As2CuGa3Te2 in P-4m2, No. 115 | r2SCAN | crystallographic density Dx: 5.64 g cm⁻³ | energy relative to competing phases: 16 meV atom⁻¹ | cohesive energy Ec: 3.22 eV/atom
Dy3TlS in Pnma | r2SCAN, with independent particles | imaginary part of the film's refractive index at 365 nm: 1.64 | thin-film refractive index (n) at λ = 365 nm: 2.07
BeNa2S4Sn in I-4, No. 82 | HSE06 | calculated energy band gap: 3.53 eV
Ca2In2O5 in Pnma, No. 62 | HSE06 | lattice thermal conductivity κa at 300 K (Boltzmann transport, HSE06 hybrid functional): 4.37 W/m·K | b-axis lattice thermal conductivity at 300 K (HSE06, phonon BTE): 3.90 W/m·K | κL,c (300 K, BTE, HSE06): 3.76 W/m·K | MFP below which phonons contribute 50% of κ_lat at 300 K (HSE06, BTE): 27.2 nm | HSE06-BTE average κ_lat at 300 K with no isotope scattering: 4.04 W/m·K | fractional four-phonon scattering rate Γ4/Γ_tot of heat-carrying phonons at 300 K from the HSE06 Boltzmann transport equation (BTE): 6.5 %
BaInO3 in Pm-3m, No. 221, (211) slab | r2SCAN | surface energy per unit area: 0.84 J/m^2
AgKSe in P4/nmm, No. 129 | r2SCAN | calculated lowest direct bandgap: 0.94 eV
OSc2 in Fd-3m, No. 227, (210) slab | r2SCAN | surface energy per unit area: 1.48 J/m^2
BiCaPd in Pnma, No. 62 | r2SCAN+rVV10 | color coordinate difference a* − b*: 2.0
Sc2SiTe in P6_3/mmc, No. 194 | r2SCAN | total magnetic moment per atom: 0.00 Bohr magnetons per atom
BaSmCuS3 in Cmcm, (130) surface | r2SCAN | surface energy per unit area: 0.50 J/m^2
Ba2Sn in Pnma, No. 62 | r2SCAN | total magnetic moment per atom: 0.00 Bohr magnetons per atom
N9Si3Y5 in Cmce, No. 64 | HSE06 | average volume per atom: 12.6 A^3/atom
Ca2Cl6Mg in C2/m, No. 12 | r2SCAN+U+rVV10 | average volume per atom: 25.7 A^3/atom
HfTaN in P4/nmm | r2SCAN | highest zone-centre vibrational wavenumber excluding the longitudinal-optical (LO) shift: 538 cm^-1 | frequency of the lowest-lying optical mode: 106 cm^-1 | RMS phonon frequency: 291 cm^-1
AsInMg2N4 in Pmn2_1, No. 31, temperature: 300, mass of: As, mass: 31.0 | Boltzmann equation in r2SCAN, with As's mass set to 31 | average lattice thermal conductivity at 300 K (BTE, r2SCAN) with the atomic mass of one element changed: 35.19 W/m·K | lattice thermal conductivity along the most conductive direction at 300 K (BTE, r2SCAN, atomic mass of one element changed): 37.94 W/m·K | κ_lat along the lowest-conductivity axis (T = 300 K, BTE, r²SCAN, mass of one atomic species changed): 30.00 W/m·K | lattice thermal conductivity anisotropy κ_max/κ_min at 300 K with one element's mass changed (BTE, r2SCAN): 1.26 | r2SCAN BTE isotope-pure κph at T = 300 K, averaged over directions, with one element assigned a different mass: 35.95 W/m·K | mean phonon Γ/ω at 300 K (r2SCAN BTE, atomic mass of one species altered): 0.50 %
Ba3ZnO in Pm-3m | r2SCAN | E_f: -1.14 eV/atom
CuHg2AlTe4 in Pmn21 | Boltzmann equation in r2SCAN+rVV10 | fractional contribution of intermode tunnelling to κph at T = 300 K from the phonon Boltzmann equation in r2SCAN: 8.00 % | lattice thermal conductivity anisotropy ratio κ_max/κ_min at 300 K (BTE, r2SCAN): 1.66 | smallest eigenvalue of the κL tensor at 300 K (r2SCAN-BTE): 0.83 W/m·K | average phonon linewidth-to-frequency ratio at 300 K from the Boltzmann transport equation with r2SCAN: 4.40 % | mean phonon thermal conductivity κph at 300 K calculated using r2SCAN with van der Waals corrections: 1.07 W/m·K
InOTm3 in Pm-3m, No. 221 | r2SCAN+rVV10 | K0: 98 GPa
LaPtI in P-3m1 | r2SCAN | E_f: -1.49 eV/atom
Co3GaZr2 in P6_3/mmc, No. 194, (11-22) slab | r2SCAN | surface energy per unit area: 2.13 J/m^2
AlAsGaP in R3m, No. 160, temperature: 300 | r2SCAN | lattice thermal conductivity along the c axis at 300 K (BTE, r2SCAN): 38.98 W/m·K
BaCaPb in Pnma, No. 62 | HSE06 | calculated energy band gap: 0.58 eV
BiTi2Zr in Cmcm, No. 63 | r2SCAN+rVV10 | crystallographic density Dx: 7.95 g cm⁻³ | energy relative to competing phases: -46 meV atom⁻¹ | cohesive energy Ec: 4.93 eV/atom | DOS at the Fermi level: 0.53 per eV per atom
Ra2CoO3 in Immm | HSE06 | calculated energy band gap: 2.29 eV
BeGe2N4Zn in Pc, No. 7, temperature: 900, bands: hse06, carriers: electrons, doping: 19 | strained cells' stresses (r2SCAN) | AMSET input longitudinal modulus: 363 GPa
CdHg2 in I4/mmm, No. 139, compare: elements | LDA | LDA equilibrium volume: 21.38 A^3/atom | formation energy in the local density approximation: -0.018 eV/atom
Zr3GeO8 in I-42m | PBE0 | calculated lowest direct bandgap: 6.74 eV | crystallographic density Dx: 6.03 g cm⁻³ | energy relative to competing phases: 5 meV atom⁻¹
FeIn3 in P42/mnm | r2SCAN | total magnetic moment per atom: 0.50 Bohr magnetons per atom
Au2HgIn2Sn in R3m, (01-12) surface | r2SCAN | surface energy per unit area: 0.55 J/m^2
Hf3O8Ti in P-1, No. 2 | DD-r2SCANH with spin-orbit coupling | DD-r2SCANH minimum direct gap minus fundamental gap: 0.06 eV
AgInS2 in Pna21 | HSE06, with r2SCAN's spin-orbit correction | calculated energy gap of the photodiode's absorbing layer: 1.59 eV
GeSc5Te4 in R-3m, No. 166 | Meep, on r2SCAN+rVV10 | wire-grid extinction ratio (ER) at λ = 248 nm: 34.0 dB | optical transmission through the wire-grid polarizer (WGP) at 248 nm: 44 %